First-principles data

According to PBEsol, the band of the symmetric C-H stretch of CH3 bonded to three Ru (one mode per cell) at the reacting site before the step Me* → CH2* + H* (earlier: Me is adsorbed alone) on uncovered (0001) face of ruthenium (simulation cell of 1.0 nm²) (remark: such values missed their lab check in r2SCAN+rVV10) has a harmonic wavenumber of 2652 cm-1.

According to HSE06-D3(BJ)//r2SCAN+rVV10, the reaction Si-H* + CoCp2 → Si-C5H5* + CoH(C5H5) (ligand's swap with surface hydrogen) on H-covered Si(100)-(2×1) at 1 ML (one H per dimer atom) (surface supercell of 1.18 nm²) (remark: not checked against measurements; a spin crossing wasn't calculated; its electronic state is in doubt) has an activation barrier (largest rise from a minimum to a saddle) of 1.35 eV, a transition-state energy (relative to the separated reactants) of 0.75 eV and a reverse barrier (largest rise from a minimum to a saddle) of 0.25 eV.

At the r2SCAN level, AlAs (F-43m) with Si on 3.12% of the As sites (6.8×10²⁰ cm⁻³) (periodic array of neutral dopants, at the undoped r2SCAN lattice, no spin-orbit coupling) (remark: the same calculation in HSE06 missed its lab check) shows an optical effective mass (undoped host with as many holes in rigid bands) of 0.552 m_e and a unscreened plasma energy (undoped host with as many holes in rigid bands) of 1.31 eV.

According to r2SCAN on HSE06 geometries, O on N's site next to O on N's site in h-BN (space group P63/mmc) (at the measured lattice, charge -1, spin 1/2, about C1 symmetry, nucleus: O with 2 B at 1.40 to 1.41 Å, part of the defect, 1.41 Å from the atom with the most spin) (remark: in a test radical the isotropic part was over 25% off the all-electron value) has an isotropic ¹⁷O hyperfine coupling a of -19.7 MHz and an axial ¹⁷O hyperfine coupling b (A∥ = a + 2b) of -14.2 MHz.